Computed values

formula, system, theory, remark, result
2-atom iridium cluster supported on β-Si3N4(10-10) bearing 4.5 NH2 and 4.5 NH per square nanometre, "most stable structure located, not reacted with the substrate", HSE06+D3(BJ)//r2SCAN+rVV10, the same calculation in r2SCAN+rVV10 missed its lab check; an atom lies within the surface; a lower flat form between the capping groups may have been missed; rests on an intact structure that is metastable against reacting with the surface, "−E_form per atom of the adsorbed cluster, relative to isolated adatoms (positive = stable) 0.72 eV; dissociation energy for loss of one atom as an isolated adatom 1.44 eV"
"Ag_6 on F-terminated TiN(111), F filling every site of the next N layer", "most stable structure located, not reacted with the substrate", DFT-PBEsol, "the same calculation in r2SCAN+rVV10 missed its lab check; a larger cell may hold a lower, longer shape; an idealized termination", "−E_form per atom of the adsorbed cluster, relative to isolated adatoms (positive = stable) 1.63 eV; formation energy per metal atom (reference: bulk metal) 1.42 eV; cluster binding energy per atom with respect to atoms in vacuum (> 0 if bound) 1.67 eV; energy to split into supported clusters of 4 and 2 atoms 2.41 eV; energy to split into supported clusters of 3 and 3 atoms 3.10 eV"
4-atom Bi cluster on the Cu(100) surface, "most stable structure located, not reacted with the substrate", RPBE, the same calculation in r2SCAN+rVV10 missed its lab check, "−E_form per atom of the adsorbed cluster, relative to isolated adatoms (positive = stable) 0.14 eV; dissociation energy for loss of one atom as an isolated adatom 0.31 eV; cluster binding energy per atom with respect to atoms in vacuum (> 0 if bound) 2.81 eV; energy to split into supported clusters of 2 and 2 atoms 0.13 eV"
Rh_4 on ML 1T-SnS2, "most stable structure located, not reacted with the substrate", r2SCAN+rVV10, this method missed its lab check; rests on an intact structure that is metastable against reacting with the surface; the flat form isn't level, "−E_form per atom of the adsorbed cluster, relative to isolated adatoms (positive = stable) -0.47 eV; dissociation energy for loss of one atom as an isolated adatom -0.36 eV; formation energy per metal atom (reference: bulk metal) 1.61 eV; cluster binding energy per atom with respect to atoms in vacuum (> 0 if bound) 4.17 eV; energy to split into supported clusters of 2 and 2 atoms 0.34 eV"
5-atom Zn nucleus on H-terminated Si(111) (1 H per top Si), "most stable structure located, not reacted with the substrate", r2SCAN+rVV10, this method missed its lab check, "−E_form per atom of the adsorbed cluster, relative to isolated adatoms (positive = stable) 0.34 eV; dissociation energy for loss of one atom as an isolated adatom 0.35 eV; formation energy per metal atom (reference: bulk metal) 1.24 eV; cluster binding energy per atom with respect to atoms in vacuum (> 0 if bound) 0.44 eV; energy to split into supported clusters of 3 and 2 atoms 0.87 eV"
"a 4-atom Al cluster on bare θ-TaN(0001), ending in Ta", "lowest form found, unreacted with the surface", RPBE, "the same calculation in r2SCAN+rVV10 missed its lab check; a larger cell may hold a lower, longer shape", "−E_form per atom of the adsorbed cluster, relative to isolated adatoms (positive = stable) 0.33 eV; dissociation energy for loss of one atom as an isolated adatom 0.33 eV; formation energy per metal atom (reference: bulk metal) -0.63 eV; cluster binding energy per atom with respect to atoms in vacuum (> 0 if bound) 3.79 eV; energy to split into supported clusters of 2 and 2 atoms 0.80 eV"
4-atom Ni cluster on the W(110) surface, "most stable structure located, not reacted with the substrate", r2SCAN+rVV10, this method missed its lab check, "−E_form per atom of the adsorbed cluster, relative to isolated adatoms (positive = stable) 0.23 eV; dissociation energy for loss of one atom as an isolated adatom 0.33 eV; formation energy per metal atom (reference: bulk metal) -0.10 eV; cluster binding energy per atom with respect to atoms in vacuum (> 0 if bound) 4.95 eV; energy to split into supported clusters of 2 and 2 atoms 0.41 eV"
a 2-atom Mo cluster on bare α-MoO3(010), "lowest form found, unreacted with the surface", r2SCAN+rVV10, this method missed its lab check, "−E_form per atom of the adsorbed cluster, relative to isolated adatoms (positive = stable) 0.37 eV; dissociation energy for loss of one atom as an isolated adatom 0.74 eV; formation energy per metal atom (reference: bulk metal) 0.80 eV; cluster binding energy per atom with respect to atoms in vacuum (> 0 if bound) 5.19 eV"
Mo4 cluster on a (101)-oriented α-cristobalite SiO2 substrate with an areal density of 4.9 Si-CH3/nm², "most stable structure located, not reacted with the substrate", DFT-PBEsol, the same calculation in r2SCAN+rVV10 missed its lab check; rests on an intact structure that is metastable against reacting with the surface; a cluster changed between flat and heaped in this method, "−E_form per atom of the adsorbed cluster, relative to isolated adatoms (positive = stable) 3.26 eV; dissociation energy for loss of one atom as an isolated adatom 5.19 eV; energy to split into supported clusters of 2 and 2 atoms 3.68 eV"
"2-atom Rh cluster on bare Si0.5Ge0.5(100), with buckled dimers (p(2×2))", "lowest-energy configuration found, surface reaction allowed", rev-vdW-DF2, "the same calculation in r2SCAN+rVV10 missed its lab check; an atom lies within the surface; includes the cost of raising sunken adatoms to the surface; it reacts with the surface, and a lower structure may well be missing", "−E_form per atom of the adsorbed cluster, relative to isolated adatoms (positive = stable) 0.15 eV"
Au_4 cluster on the clean GaAs(110) surface, "most stable structure located, not reacted with the substrate", HSE06+D3(BJ)//r2SCAN+rVV10, the same calculation in r2SCAN+rVV10 missed its lab check; the flat form isn't level, "−E_form per atom of the adsorbed cluster, relative to isolated adatoms (positive = stable) 0.59 eV; cluster binding energy per atom with respect to atoms in vacuum (> 0 if bound) 2.85 eV; energy to split into supported clusters of 2 and 2 atoms 0.36 eV"
"3-atom Ir cluster on hydroxylated monoclinic HfO2(-111), with 2.3 terminal OH and 2.3 bridging OH per nm²", "lowest-energy configuration found, surface reaction allowed", r2SCAN+rVV10, "this method missed its lab check; may include a change of the surface itself; it reacts with the surface, and a lower structure may well be missing", "−E_form per atom of the adsorbed cluster, relative to isolated adatoms (positive = stable) 1.13 eV; formation energy per metal atom (reference: bulk metal) 2.89 eV; cluster binding energy per atom with respect to atoms in vacuum (> 0 if bound) 4.69 eV"
Cu_3 cluster on the clean W-terminated WC(0001) surface, "most stable structure located, not reacted with the substrate", r2SCAN+rVV10, this method missed its lab check, "−E_form per atom of the adsorbed cluster, relative to isolated adatoms (positive = stable) 0.13 eV; dissociation energy for loss of one atom as an isolated adatom 0.38 eV; formation energy per metal atom (reference: bulk metal) 0.18 eV; cluster binding energy per atom with respect to atoms in vacuum (> 0 if bound) 3.95 eV"
Sb_6 cluster supported on a MoS2 monolayer, "most stable structure located, not reacted with the substrate", r2SCAN+rVV10, this method missed its lab check, "−E_form per atom of the adsorbed cluster, relative to isolated adatoms (positive = stable) 2.09 eV; dissociation energy for loss of one atom as an isolated adatom 2.58 eV; cluster binding energy per atom with respect to atoms in vacuum (> 0 if bound) 2.36 eV; energy to split into supported clusters of 4 and 2 atoms 1.35 eV; energy to split into supported clusters of 3 and 3 atoms 2.52 eV"
Cu_2 cluster supported on a MoTe2 monolayer, "most stable structure located, not reacted with the substrate", HSE06+D3(BJ)//r2SCAN+rVV10, the same calculation in r2SCAN+rVV10 missed its lab check, "−E_form per atom of the adsorbed cluster, relative to isolated adatoms (positive = stable) 0.16 eV; dissociation energy for loss of one atom as an isolated adatom 0.32 eV; cluster binding energy per atom with respect to atoms in vacuum (> 0 if bound) 1.78 eV"
4-atom Au cluster on the Mo(110) surface, "most stable structure located, not reacted with the substrate", RPBE, "the same calculation in r2SCAN+rVV10 missed its lab check; a larger cell may hold a lower, longer shape", "−E_form per atom of the adsorbed cluster, relative to isolated adatoms (positive = stable) -0.03 eV; dissociation energy for loss of one atom as an isolated adatom -0.01 eV; formation energy per metal atom (reference: bulk metal) -0.66 eV; cluster binding energy per atom with respect to atoms in vacuum (> 0 if bound) 3.12 eV; energy to split into supported clusters of 2 and 2 atoms -0.08 eV"